Calculated properties

## BaAgSF (P4/nmm), Se substituting for S, 1 in 8
hybrid DFT (HSE06) results
computed width of the largest electronic gap close to EF: 2.510 eV
computed energy gap between occupied and unoccupied states: 2.510 eV

## ZnSr2O3 (Immm, orthorhombic), neutral vacant O site (Va_O) (next to 2 Zn), 30-atom cell
hybrid DFT (HSE06) results
computed width of the largest electronic gap close to EF: 1.349 eV
computed energy gap between occupied and unoccupied states: 0.589 eV